{"formula": "WMoS4", "sg": "P-3m1", "xc": "PBE+D3(BJ)", "formation energy from the elements [eV atom⁻¹]": -0.99}
{"formula": "tetragonal cerium silver phosphide (CeAg2P2)", "sg": "#129", "xc": "SCAN", "remark": "doubtful: it includes the strain energy of another functional's geometry", "formation energy from the elements [eV atom⁻¹]": -0.41}